DFT results

r²SCAN run on MoTlOCl4 in C2, +2% uniaxial strain along [001] finished: magnetic moment per atom = 0.14 μB per atom
PBEsol+SOC run on monoclinic Fe₂S₃ in C2/m finished: magnetic moment per atom = 0.50 μB per atom
r²SCAN run on AcCuF6 in R-3m (remark: not the ground state) finished: magnetic moment per atom = 0.25 μB per atom
rVV10 run on monoclinic MnSe₄Ti in C2/m finished: magnetic moment per atom = 0.47 μB per atom
HSE run on tetragonal Fe₃Mn₄Ni in P-4m2 finished: magnetic moment per atom = 3.25 μB per atom
LDA (VWN)+U run on Rb2CuCrCl6 in P-3m1, spins parallel finished: magnetic moment per atom = 0.30 μB per atom
rMS-RPBEl run on rhombohedral Mn₂O₆TiZn in R3, (0001) biaxial strain, ε∥ = +1.5%, ε⊥ = 0 finished: magnetic moment per atom = 0.20 μB per atom
BLYP run on orthorhombic Al₄CuMn₃ in Pmmm, biaxial ε∥ = +2.4%, (001) plane finished: magnetic moment per atom = 0.67 μB per atom